At the HSE06 on r²SCAN geometries level, an O atom (bonded to 3 Ga; 2.81 Å from the defect) at an O vacancy (charge 0; the missing O was bonded to 2 Ga and 1 Zn; nearest metals Ga at 1.7 Å, Zn at 1.9 Å, Ga at 2.9 Å, Ga at 3.0 Å and Ga at 3.6 Å) in gallium zinc oxide (amorphous, 1 Ga per 1 Zn) (remark: such values missed their lab check; a learned potential made the glass; includes a lasting rearrangement of the glass) shows a quadrupole coupling C_Q of ¹⁷O of 5.80 MHz. At the CCSD(T)//ωB97X-D3(BJ) level, the vapor-phase ligand metathesis of WO<sub>2</sub>Cl<sub>2</sub> with In(CH<sub>3</sub>)<sub>3</sub> giving WO<sub>2</sub>(CH<sub>3</sub>)Cl and In(CH<sub>3</sub>)<sub>2</sub>Cl (remark: not checked against measurements) shows a reaction enthalpy at 298 K of -42.5 kJ/mol. At the rev-vdW-DF2 level, Mo(PhEt)2 adsorbed on Mo(110) precovered with 9.1 H per nm² (1.75 nm² cell, PhEt: ethylbenzene) (remark: this method missed its lab check on clean surfaces) shows a change in adsorption energy from the clean surface (positive if weaker) of 0.25 eV. At the DD-PBE0 on HSE06 geometries level, Ir<sub>i</sub> in wurtzite GaN (charge +2, spin 1/2, about Cs symmetry, nucleus: Ga with 4 N at 1.89 to 2.12 Å and 1 Ir at 2.54 Å, 2.54 Å from the atom with the most spin) (remark: this charge is never the stable one; the isotropic part lacks core polarization) shows an isotropic ⁶⁹Ga hyperfine coupling a of -48.9 MHz and an axial ⁶⁹Ga hyperfine coupling b (A∥ = a + 2b) of 1.66 MHz.